First-principles data

1. OH-terminated 4H-SiC(0001) (one OH per surface Si) with 1.0 OH/nm² replaced by Cl, surface unit cell of 0.98 nm²: RPBE//r2SCAN+rVV10 (remark: on the hexagonally stacked one of this polytype's two terraces; r2SCAN+rVV10 missed its lab check on level shifts; the starting surface has a lower form) change in vacuum level on surface modification, aligned to the potential in the slab interior 0.15 eV
2. PtCu3 in #221, (111) complex stacking fault, displacement vector 1/6[11-2]: r²SCAN (remark: this method missed its lab check) planar fault energy 137 mJ/m²
3. gas-phase dissociation Hf(CH2tBu)Cl3 → Hf(CH2tBu)Cl2 + Cl: B2GP-PLYP-D3(BJ)//ωB97X-D3(BJ) (remark: not checked against measurements) bond dissociation energy at 0 K 5.44 eV
4. 2H-tungsten(IV) selenide, arsenic at an interstitial site: HSE (remark: a charge may not be stable; a lower state may be missing; this method missed its lab check) highest stable charge state 2 e
5. bare Ge(100), with buckled dimers (p(2×2)), C atom (bonded to H and 2 C) of intact adsorbed acetylacetone (enol), coverage 0.78 per nm²: PBEsol ΔSCF on r2SCAN+rVV10 geometries C 1s core-level binding energy (CLBE, from the surface's pre-adsorption vacuum level, aligned to one measured peak) 288.59 eV
6. Si2ON2 (disilicon dinitride oxide) in #36, palladium replacing silicon: r²SCAN (remark: this charge state isn't settled) Bader charge of the Pd atom in charge state 0 1.16 e, Bader charge of the Pd atom in charge state -2 0.75 e
7. neutral Co atom interacting with a neutral Hf atom in vacuum, lowest-lying state found, measured from the free-atom dissociation limit: scalar-relativistic Hartree-Fock (remark: not checked against measurements; lacks spin-orbit coupling, which matters here) E_int at R = 1 Å 128.4 eV, E_int at R = 1.1 Å 77.89 eV, E_int at R = 1.2 Å 48.11 eV, E_int at R = 1.3 Å 30.54 eV, E_int at R = 1.4 Å 20.32 eV, E_int at R = 1.5 Å 14.40 eV
8. TaSi2 in P6222, Si migration by the vacancy mechanism, self-diffusion, rich limits set by the pure elements or spontaneous vacancies, ignoring other compounds: r²SCAN (remark: this method missed its lab check; diffusion in real samples may be far faster) Q with thermal equilibrium vacancies (Ta-rich limit) 1.98 eV, Q with thermal equilibrium vacancies (Si-rich limit) 2.67 eV
9. amorphous Al2O3 on amorphous InGaZnO4, In atom (bonded to 5 O at 2.02 to 2.32 Å; 2.5 Å into the amorphous InGaZnO4 from the interface) in a stack: HSE06 ΔSCF (remark: atoms' shifts narrowly missed their lab check; one small model of the interface) In 3d core-electron binding energy shift (ΔCEBE), with the a-InGaZnO4 interior average set to zero -0.53 eV
10. amorphous In-Zn-O with In:Zn = 1:1, Zn atom (bonded to 4 O; 3.72 Å from the defect) at interstitial H (charge -1; as a hydroxyl; nearest metals In at 2.7 Å, In at 2.7 Å, In at 2.9 Å, In at 3.1 Å and Zn at 3.1 Å): r²SCAN (remark: such values missed their lab check; a learned potential made the glass; it may ionize in a larger cell; metals trap two of the electrons, and in HSE06 such forms are almost never as stable as charge +1; includes a lasting rearrangement of the glass) ⁶⁷Zn quadrupole coupling C_Q (eQV_zz/h) 19.1 MHz, electric field gradient asymmetry parameter 0.47
11. gaseous AlMe2(CH2tBu), name: dimethyl(neopentyl)aluminium: ωB97M-V//ωB97X-D3(BJ) (remark: the ion is at best metastable) rms radius of the added electron's orbital at the anion equilibrium geometry 2.6 angstrom
12. neutral Cl atom interacting with a neutral Ta atom in vacuum, lowest-lying state found, measured from the free-atom dissociation limit: scalar-relativistic LDA (remark: not checked against measurements; lacks spin-orbit coupling, which matters here) E_int at R = 1 Å 126.1 eV, E_int at R = 1.1 Å 80.79 eV, E_int at R = 1.2 Å 50.82 eV, E_int at R = 1.3 Å 30.94 eV, E_int at R = 1.4 Å 17.89 eV, E_int at R = 1.5 Å 9.207 eV
13. interstitial O in amorphous In-Zn oxide (In:Zn = 1:5), at a site where it rests at charge 0 as a peroxide ion, with O bonded to In at 2.13 Å, In at 2.44 Å, and O bonded to Zn at 1.97 Å, Zn at 2.07 Å, In at 2.22 Å: HISS (remark: a learned potential made the glass; not checked against measurements, and a related check on crystals missed; one site in one model) (0/2−) transition level below the conduction band 1.44 eV, (0/2−) transition level above the valence band 1.64 eV
14. amorphous In-Ga-Zn oxide (In:Ga:Zn = 1:1:4), Ga atom (bonded to 4 O; 3.91 Å from the defect) at an O vacancy (charge +2; the missing O was bonded to 1 In, 1 Ga and 2 Zn; nearest metals Ga at 2.0 Å, Zn at 2.1 Å, Zn at 2.6 Å, In at 2.7 Å and Zn at 3.2 Å): LAK on r2SCAN geometries (remark: such values missed their lab check; a learned potential made the glass; includes a lasting rearrangement of the glass) NQCC C_Q for Ga-71 14.6 MHz
15. elementary step Ru(CO)* → Ru* + CO* on the Al-terminated RuAl(100) slab: r2SCAN+rVV10//rev-vdW-DF2 (remark: this method puts whole depositions too far uphill) ΔE of reaction with adsorbates at infinite separation 1.49 eV
16. InGaZnO4 in a low-density amorphous state at 4.75 g/cm³, O atom (bonded to 1 In and 2 Ga at 1.83 to 2.27 Å), pristine structure from quench run 3: LAK on r2SCAN geometries (remark: such values missed their lab check; a learned potential made the glass) NQCC C_Q for ¹⁷O 4.55 MHz